Computed values

Within MGGAC, monoclinic RuSeTe (space group P21/c, no. 14) is found to have a hole effective mass (harmonic mean over directions) of 0.596 m0.